compound & symmetry & theory & remark & ΔH$_{mix}$ relative to LaIr$_2$ (Fd$\bar{3}$m) and LaCo$_2$ (Fd$\bar{3}$m) [meV atom⁻¹] \\
\hline
La$_2$CoIr$_3$ & #166 & HSE06 & doubtful: the cells may be in different spin or electronic states, so their differences needn't come from the stated change & 78.07 \\